Computed values

Fe2Rh3Au2P (Pbam) was studied in DFT (PBE), where its formation enthalpy equals -0.03 eV per atom.

ordered AlP0.25Sb0.75 (R3m, no. 160) was studied in TPSS (remark: doubtful: it includes the strain energy of another functional's geometry), where its formation enthalpy equals -0.19 eV per atom.

Pt2NiGe (Fmmm, no. 69) was studied in r2SCAN meta-GGA, where its formation enthalpy equals -0.33 eV per atom.

Within MS0, TiPt3S3Se5 (P3m1, no. 156) (remark: doubtful: it includes the strain energy of another functional's geometry) is found to have a formation enthalpy of -0.54 eV per atom.

Rh6PdCu (C2/m, no. 12) (C2/m configuration, 83% heteroatomic pairs) was studied in HSE06 hybrid DFT (remark: doubtful: it includes the strain energy of another functional's geometry), where its formation enthalpy equals 0.06 eV per atom.

CdPb3Se4 (I-42m, no. 121) was studied in MS-PBEl, where its formation enthalpy equals -0.36 eV per atom.

ordered W0.25Mo0.75STe (P-6m2, no. 187) was studied in SevenNet-0+D3(BJ) (machine-learned potential), where its formation enthalpy equals -0.61 eV per atom.

Within WC, Sb2S2Te (I4/mmm, no. 139) (remark: doubtful: it includes the strain energy of another functional's geometry) is found to have a formation enthalpy of -0.13 eV per atom.

Within r2SCAN+rVV10, Ti4Te3SeH4I4 (R3m, no. 160) is found to have a formation enthalpy of -0.81 eV per atom.

Within HSE06 hybrid DFT, KAgBa2Sb2 (P-6m2, no. 187) (remark: doubtful: it includes the strain energy of another functional's geometry) is found to have a formation enthalpy of -0.69 eV per atom.

YWN3 (C2/m, no. 12) was studied in r2SCAN meta-GGA, where its formation enthalpy equals -1.19 eV per atom.

Ni3P2 (P-4m2, no. 115) was studied in vdW-DF-cx (remark: doubtful: it includes the strain energy of another functional's geometry), where its formation enthalpy equals -0.39 eV per atom.

InPSTe2 (Imm2, no. 44) was studied in HSE06 hybrid DFT (remark: doubtful: it includes the strain energy of another functional's geometry), where its formation enthalpy equals 0.12 eV per atom.

Within DFT-LDA, Li2CdSTe (P3m1, no. 156) (remark: doubtful: it includes the strain energy of another functional's geometry) is found to have a formation enthalpy of -0.92 eV per atom.

MgCu2TiS4 (I-4, no. 82) was studied in DFT (PBEsol), where its formation enthalpy equals -0.91 eV per atom.

ordered Nb0.5Ta0.5TiO4 (C222, no. 21) was studied in r2SCAN meta-GGA, where its formation enthalpy equals -3.10 eV per atom.